First-principles data

1. hexagonal gallium(III) nitride, silicon–beryllium defect pair (Si_{Ga}–Be_{Ga}), charge 0, atom: Be with 4 N at 1.77 to 2.02 Å, part of the defect: PBEsol ΔSCF on r²SCAN geometries (remark: such values missed their lab check, which had only other elements) Be 1s XPS chemical shift vs. Be on the Ga site (q = -1) 0.60 eV